Simulation summary

crystal & space group & theory & result \\
\hline
Al3 Mn1 Y1 & #62 & r²SCAN & fractional change in magnetic moment per fractional change in volume 0.98; B 77.6 GPa \\
Mo1 Pt2 & #71 & r²SCAN & interband ε2 at 0.5 eV 33; interband ε2 at 0.75 eV 38; interband ε2 at 1 eV 50; interband ε2 at 1.25 eV 44; interband ε2 at 1.5 eV 33; interband ε2 at 2 eV 39 \\
Ge1 Mg1 Ra1 & #129 & r²SCAN & minimum Mg–Ge interatomic distance 2.86 angstrom; minimum Ra–Ge interatomic distance 3.54 angstrom \\
C6H4BrNO3 & P21/c & r²SCAN+rVV10 & Br quadrupolar coupling magnitude 600 MHz; highest-frequency Br NQR line 301 MHz \\
Ac2Ti2O5S2 & I4/mmm & r²SCAN & energy above the hull (EAH) 65 meV per atom; cohesive energy 6.45 eV/atom; mass density 6.11 g/cc; ΔHf (incl. SOC) -3.128 eV/atom \\
In1 P1 S4 & #20 & r²SCAN+rVV10 & average QTAIM charge of In 1.37 e; average QTAIM charge of P 1.57 e; average QTAIM charge of S -0.73 e \\
Br2 Pt1 & #166 & r²SCAN+rVV10 & number of 5d electrons per platinum atom in filled states 8.8; centre of gravity of the occupied Pt 5d states with respect to the top of the valence band -1.92 eV; number of 4p electrons per bromine atom in filled states 5.2; centre of gravity of the occupied Br 4p states with respect to the top of the valence band -3.17 eV \\
Au1 Ge3 V12 & #47 & r²SCAN & electronic DOS at the Fermi energy 0.94 per eV per atom \\
Cu1 Mn1 Ni1 S4 & #74 & r²SCAN & Cu 3d projected DOS at the Fermi level (states/eV per Cu atom) 0.19; Ni 3d projected DOS at the Fermi level (states/eV per Ni atom) 0.39; Mn 3d projected DOS at the Fermi level (states/eV per Mn atom) 0.30; S 3p projected DOS at the Fermi level (states/eV per S atom) 0.29 \\
Au6 Ti2 Zn1 & #12 & r²SCAN & Ti 3d projected DOS at the Fermi level (states/eV per Ti atom) 1.17; Au 5d projected DOS at the Fermi level (states/eV per Au atom) 0.060; Zn 3d projected DOS at the Fermi level (states/eV per Zn atom) 0.006 \\
P1 Pd1 S1 & #60 & r²SCAN+rVV10 & K/μ 2.18; speed of longitudinal sound waves 4.70 km s⁻¹; transverse elastic wave velocity vt 2.51 km s⁻¹; average speed of sound 2.80 km s⁻¹; characteristic Debye temperature Θ 318 K; theoretical minimum κL 0.78 W/mK \\
Cu1 Mn1 O6 Te1 & #102 & HSE & largest sphere-integrated Mn moment magnitude 2.81 Bohr magnetons; largest sphere-integrated Cu moment magnitude 0.84 Bohr magnetons \\
Ge1 Li2 O2 S2 Sr1 & #5 & HSE & theoretical smallest direct gap 4.73 eV; theoretical band gap with SOC 4.72 eV \\
Th5Fe19P12 & C2/m & r²SCAN & number of 6d electrons per thorium atom in filled states 3.1; centre of gravity of the occupied Th 6d states with respect to the Fermi energy -3.60 eV; number of 5f electrons per thorium atom in filled states 0.7; centre of gravity of the occupied Th 5f states with respect to the Fermi energy -2.16 eV; number of 3d electrons per iron atom in filled states 6.8; centre of gravity of the occupied Fe 3d states with respect to the Fermi energy -2.73 eV \\
Ga1 Pt1 Ru1 Sc1 & #216 & r²SCAN & average QTAIM charge of Sc 1.58 e; average QTAIM charge of Ru -0.69 e; average QTAIM charge of Pt -1.37 e; average QTAIM charge of Ga 0.48 e \\
B2 Co1 O16 S4 & #14 & r²SCAN+U & cell volume per atom 11.8 Å3/atom \\
Ga1 In3 Pt1 & #12 & r²SCAN & average QTAIM charge of Pt -1.30 e; average QTAIM charge of In 0.32 e; average QTAIM charge of Ga 0.34 e \\
Cu1 Hf5 Ru4 & #123 & r²SCAN & DOS(EF) (with SOC) 0.33 per eV per atom; cohesive energy Ec including the spin-orbit interaction 6.56 eV/atom \\
Ca5 Sn1 & #65 & r²SCAN & mean ε2 over 800–2500 nm (interband only, no Drude term) 24 \\
Ba4 Ni1 Rh2 Zn1 & #187 & r²SCAN+rVV10 & number of 3d electrons per zinc atom in filled states 10; centre of gravity of the occupied Zn 3d states with respect to the Fermi energy -7.30 eV \\
Co3 Cu4 Hf2 & #69 & r²SCAN & cell volume per atom 13.2 Å3/atom \\
Cu1 Ga1 La1 O5 Sr1 & #9 & r²SCAN+U & cell volume per atom 13.6 Å3/atom \\
Ag1 Mg1 Pt1 Sc1 & #216 & r²SCAN & σ_abs/V for a small spherical nanoparticle in water at λ = 400–700 nm 29 μm²/μm³; σ_abs/V for a small spherical nanoparticle in water at λ = 700–1350 nm 4.6 μm²/μm³ \\
Ag1 Al3 Zn6 & #164 & r²SCAN & bulk modulus 92 GPa \\